We ran DFT-r2SCAN on a (301)-oriented surface of Zr₅Pt₂In₄ intermetallic (No. 58) and found that its γ_surf is 1.57 J/m2. When the (110) surface of rock-salt InAs (Fm-3m) is calculated with DFT-r2SCAN, the γ_surf is 0.53 J/m2. Experimentally, InAs (F-43m) has a surface energy of 0.43 J/m² (single crystal, (110) face, indentation). We ran DFT-r2SCAN on a (001)-oriented surface of Ca₅Y₄Ge₁₀ (calcium yttrium germanide) (No. 6) and found that its γ_surf is 0.53 J/m2. When a (311)-oriented surface of Ca₄Bi₂Se (calcium bismuth selenide) (No. 227) is calculated with DFT-r2SCAN, the γ_surf is 0.54 J/m2. We ran r²SCAN+rVV10 on a (112̄8)-oriented surface of Ac2 P1 Sb1 (No. 194) and found that its γ_surf is 0.94 J/m2. When a (211)-oriented surface of W₄Ir₄In₃Ga intermetallic (No. 215) is calculated with DFT-PBEsol, the γ_surf is 2.17 J/m2. When a (331)-oriented surface of ZrPt₆Sn intermetallic (No. 225) is calculated with DFT-r2SCAN, the γ_surf is 1.86 J/m2. We ran DFT-r2SCAN on a (011̄5)-oriented surface of InSn₄Te₂ (indium tin telluride) (No. 160) and found that its γ_surf is 0.47 J/m2. We ran DFT-r2SCAN on a (101̄0)-oriented surface of 2H-CuScO₂ and found that its γ_surf is 0.91 J/m2. When a (101̄)-oriented surface of Ca₅La₂Ti₈O₂₄ (calcium lanthanum titanium oxide) (No. 6) is calculated with DFT-r2SCAN, the γ_surf is 1.18 J/m2. When a (011̄2)-oriented surface of F8 Te1 Xe1 (No. 148) is calculated with r²SCAN+rVV10, the γ_surf is 0.03 J/m2. We ran r²SCAN+rVV10 on a (021)-oriented surface of Cs₂Sc₄O₇ (cesium scandium oxide) (No. 36) and found that its γ_surf is 0.94 J/m2. When a (100)-oriented surface of Mg₅Mo₆O₁₅ (magnesium molybdenum oxide) (No. 119) is calculated with DFT-r2SCAN, the γ_surf is 1.06 J/m2. We ran r²SCAN+rVV10 on a (111̄)-oriented surface of Ag8 Hg3 Rh1 Se8 Sn4 Te8 (No. 5) and found that its γ_surf is 0.40 J/m2. When a (011̄8)-oriented surface of SrZr₃N₄ (strontium zirconium nitride) (No. 166) is calculated with DFT-r2SCAN, the γ_surf is 1.19 J/m2. We ran DFT-r2SCAN on a (0001)-oriented surface of NiPd intermetallic (No. 166) and found that its γ_surf is 1.18 J/m2. We ran DFT-r2SCAN on the (11-23) surface of hR24-WB3 (R-3m) and found that its γ_surf is 3.02 J/m2. When a (113)-oriented surface of PbGa₂S₄ (lead gallium sulfide) (No. 70) is calculated with r²SCAN+rVV10, the γ_surf is 0.52 J/m2. We ran DFT-r2SCAN on the (01-13) surface of Li4Ca4Si2S5 (P-3m1) and found that its γ_surf is 0.56 J/m2. We ran DFT-r2SCAN on the (013) surface of La2ZrO5 (Pnma) and found that its γ_surf is 0.96 J/m2. We ran DFT-r2SCAN on a (102)-oriented surface of LiAgCu₂I₄ (lithium silver copper iodide) (No. 121) and found that its γ_surf is 0.13 J/m2. When a (001)-oriented surface of C2 Mo1 N2 Ru1 Zr4 (No. 51) is calculated with DFT-r2SCAN, the γ_surf is 1.33 J/m2. When a (101̄1)-oriented surface of BaReO₃ (barium rhenium oxide) (No. 194) is calculated with DFT-r2SCAN (remark: may be polar), the γ_surf is 1.22 J/m2. We ran DFT-r2SCAN on the (113) surface of Sc2Ti5Al13 (P4/mmm) and found that its γ_surf is 1.45 J/m2.